Computed values

Crystal; Case; Functional; Remark; Result
gaseous AlH3(C2H4)⁺; doublet, rearranged, cation of: (ethylene)trihydridoaluminium; ωB97X-D3(BJ); -; "minimum Al-H distance 1.582 Å; minimum Al-C distance 2.492 Å"
gaseous AlH3(thf)⁻; doublet, in loosely held pieces, anion of: trihydrido(tetrahydrofuran)aluminium; ωB97X-D3(BJ); the ion is at best metastable; "minimum Al-H distance 1.639 Å; distance between Al and O 4.988 Å"